Computed values

| formula | functional | valence band offset of GaF3 with respect to HfO2 [eV] | conduction band offset of GaF3 with respect to HfO2 [eV] |
|---|---|---|---|
| GaF3(10-14) (R-3c) on HfO2(110) (Pca21), fit 3 | r2SCAN+rVV10 with HSE06 band edges | -2.54 | -0.820 |